Computed values

VPd5Pt5 (space group P1) by r2SCAN → site-projected magnetic moment of V -1.21 μ_B
Sr₃InAs₃ (space group Pnma, no. 62) by r2SCAN → r2SCAN E_g w/o SOC 0.91 eV
C₁₁H₁₆Cl₃N₃OV (space group P2₁, no. 4) by r²SCAN+rVV10 → spin splitting between the valence band edges 1.09 eV, opposite-spin conduction band edge above the CBM 0.36 eV
Rb2SrCl4 (space group Pbam) by r²SCAN+rVV10 shifted to the HSE06 gap → n_a(589 nm) 1.60, RI at 589 nm (along b) 1.59, n_c(589 nm) 1.60
Ca3ScMg4 (space group P4/mmm) by r2SCAN → ⟨V_Bader⟩(Ca) 18.1 Å³, ⟨V_Bader⟩(Sc) 21.0 Å³, ⟨V_Bader⟩(Mg) 39.3 Å³
Y₄PtSeS₂ (space group P2/m, no. 10) by r2SCAN → ΔH_f -1.95 eV per atom
Mg₂HfZr₂ (space group I4/mmm, no. 139) by r2SCAN → cell volume per atom 22.7 A^3/atom
LuHCl (space group R-3m, no. 166) by r²SCAN+rVV10 → Lu 5d orbital occupancy per atom 2.0, centre of gravity of the occupied Lu 5d states with respect to the Fermi energy -4.90 eV, Lu 4f orbital occupancy per atom 14, centre of gravity of the occupied Lu 4f states with respect to the Fermi energy -6.44 eV, H 1s orbital occupancy per atom 1.1, centre of gravity of the occupied H 1s states with respect to the Fermi energy -7.19 eV